AM05 predicts that a Sn$_{\mathrm{Sb}}$ center in Rb$_{3}$SbF$_{6}$ (space group R3) (1 in 4) (remark: doubtful: it includes the strain energy of another functional's geometry) has a substitution energy of 0.09 eV. BEEF-vdW predicts that a neutral Zn$_{\mathrm{Rh}}$ center in RhCu$_{2}$Zn$_{5}$ (space group C2/m) (32-atom cell, from the pure elements) (remark: doubtful: it includes the strain energy of another functional's geometry) has a defect formation energy of 1.72 eV.